Computed values

| Compound | System | Method | Remark | Result |
|---|---|---|---|---|
| aqueous half-reaction [Ru(CH3N5)(OH)(H2O)4]²⁺ + e⁻ ⇌ [Ru(CH2N5)(H2O)5]⁺ | ligand, in any protonation state: 5-aminotetrazolate | PBE0-D3(BJ)/SMD//B3LYP-D4 with no outer waters and a literature proton hydration energy | the same calculation in ωB97M-V/SMD missed its lab check; the method's mean absolute error on like measurements is 0.38 V | E°_red (vs. SHE) 0.24 V |
| antipolar orthorhombic (Pbca) Hf0.5Zr0.5O2 with Sc on 6.25% of the cation sites and compensating vacancies on 1.56% of the O sites | clamped to the polar phase's (111) plane at 0% biaxial strain, in its own lowest orientation, one quasi-random Hf15Zr15Sc2O63 cell | DFT (LDA) | not checked against measurements | total energy difference with respect to the Pca2_1 ferroelectric film -12.9 meV per formula unit |